bare Cu(100), ordered monolayer of the phosphonic acid C10H6F17O3P (R-PO(OH)2 → RPO3* + H2, R = 1H,1H,2H,2H-perfluorodecyl), 2.63 molecules per nm², 1 per cell
functional: rev-vdW-DF2
remark: not checked against measurements
energy change per molecule on reaction of the gas with the uncoated surface (negative if energy is released): -1.91 eV
reaction energy per unit area relative to the uncoated surface and gas-phase molecules (negative = favorable): -5.0 eV/nm²
substrate work function before coating: 4.81 eV

pristine Ru(0001), ordered monolayer of the alcohol C18H38O (R-OH → RO* + ½ H2, R = octadecyl), surface density 3.97 molecules per nm², 1 in each cell
functional: BEEF-vdW on rev-vdW-DF2 geometries
remark: not checked against measurements
energy change per molecule on reaction of the gas with the uncoated surface (negative if energy is released): -1.71 eV
substrate work function before coating: 5.23 eV

clean monoclinic HfO<sub>2</sub>(-111), ordered monolayer of the phosphonic acid C11H25O4P (R-PO(OH)2 → RPO3H* + H*, R = 11-hydroxyundecyl, H* on a surface anion), surface density 4.58 molecules per nm², 2 in each cell
functional: optB88-vdW on rev-vdW-DF2 geometries
remark: not checked against measurements; a proton has passed between the heads, so the equation gives their average form
energy change per molecule on reaction of the gas with the uncoated surface (negative if energy is released): -4.09 eV

pristine Ag(111), ordered monolayer of the thiol C11H24S (R-SH → RS* + ½ H2, R = undecyl), surface density 3.97 molecules per nm², 2 in each cell
functional: BEEF-vdW on rev-vdW-DF2 geometries
remark: not checked against measurements; without the metal adatoms that real thiolates bind
energy change per molecule on reaction of the gas with the uncoated surface (negative if energy is released): -0.94 eV

bare monoclinic WO3(001), ordered monolayer of the thiol C6H5F9S (R-SH → RS* + H*, R = 1H,1H,2H,2H-perfluorohexyl, H* on a surface anion), 3.69 molecules per nm², 2 per cell
functional: rev-vdW-DF2
remark: not checked against measurements; protons moved, so the layer isn't quite the equation's product
energy change per molecule on reaction of the gas with the uncoated surface (negative if energy is released): -1.37 eV
reaction energy per unit area relative to the uncoated surface and gas-phase molecules (negative = favorable): -5.1 eV/nm²

clean anatase TiO<sub>2</sub>(101) surface, ordered monolayer of the phosphonic acid C8H19O3P (R-PO(OH)2 → RPO3H* + H*, R = octyl, H* on a surface anion), surface density 5.17 molecules per nm², 2 in each cell
functional: optB88-vdW on rev-vdW-DF2 geometries
remark: not checked against measurements; protons moved, so the layer isn't quite the equation's product
energy change per molecule on reaction of the gas with the uncoated surface (negative if energy is released): -2.89 eV

bare α-Al2O3(0001), ordered monolayer of the sulfonic acid C18H38O3S (R-SO3H → RSO3* + H*, R = octadecyl, H* on a surface anion), 3.41 molecules per nm², 2 per cell
functional: r2SCAN+rVV10 on rev-vdW-DF2 geometries
remark: not checked against measurements
energy change per molecule on reaction of the gas with the uncoated surface (negative if energy is released): -4.49 eV

pristine W(110), ordered monolayer of the phosphonic acid C12H11O3P (R-PO(OH)2 → RPO3H* + ½ H2, R = biphenyl-4-yl), surface density 4.04 molecules per nm², 2 in each cell
functional: rev-vdW-DF2
remark: not checked against measurements
energy change per molecule on reaction of the gas with the uncoated surface (negative if energy is released): -3.36 eV
reaction energy per unit area relative to the uncoated surface and gas-phase molecules (negative = favorable): -13.6 eV/nm²
substrate work function before coating: 5.07 eV

(0001)-oriented alpha-quartz SiO<sub>2</sub> substrate with 9.7 geminal surface hydroxyls per nm², ordered monolayer of the silanetriol C12H25F3O3Si (O-H* + R-Si(OH)3 → O-Si(OH)2R* + H2O, R = 12,12,12-trifluorododecyl), surface density 3.25 molecules per nm², 2 in each cell
functional: rev-vdW-DF2
remark: not checked against measurements; the silanes aren't cross-linked
energy change per molecule on reaction of the gas with the uncoated surface (negative if energy is released): -1.42 eV
reaction energy per unit area relative to the uncoated surface and gas-phase molecules (negative = favorable): -4.6 eV/nm²

pristine Au(111), ordered monolayer of the thiol C2H6S (R-SH → RS* + ½ H2, R = ethyl), surface density 4.58 molecules per nm², 1 in each cell
functional: BEEF-vdW on rev-vdW-DF2 geometries
remark: not checked against measurements; without the metal adatoms that real thiolates bind; without the herringbone reconstruction
energy change per molecule on reaction of the gas with the uncoated surface (negative if energy is released): -0.20 eV

H-passivated Ge(100)-2×1 surface with H–Ge–Ge–H dimers, ordered monolayer of the alkene C14H28 (Ge-H* + R-CH=CH2 → Ge-CH2CH2R*, R = dodecyl), surface density 3.13 molecules per nm², 1 in each cell
functional: BEEF-vdW on rev-vdW-DF2 geometries
remark: not checked against measurements
energy change per molecule on reaction of the gas with the uncoated surface (negative if energy is released): -1.85 eV

pristine Cu<sub>2</sub>O(111), ordered monolayer of the amine C18H39N (R-NH2 → RNH2*, R = octadecyl), surface density 3.23 molecules per nm², 1 in each cell
functional: r2SCAN+rVV10 on rev-vdW-DF2 geometries
remark: not checked against measurements; a non-stoichiometric surface may be more stable; includes a rearrangement of the surface
energy change per molecule on reaction of the gas with the uncoated surface (negative if energy is released): -3.07 eV